Calculated properties

| compound | case | method | remark | BE of occupied level 13 (levels counted from the highest, degeneracies grouped) [eV] |
|---|---|---|---|---|
| gaseous AsHEt | name: ethylhydridoarsenic | G0W0@ωB97X-D3(BJ)//ωB97X-D3(BJ) | not checked against measurements | 24.5 |
| gaseous MoSCl4 | name: tetrachlorosulfidomolybdenum | G0W0@ωB97X-D3(BJ)//ωB97X-D3(BJ) | not checked against measurements | 25.4 |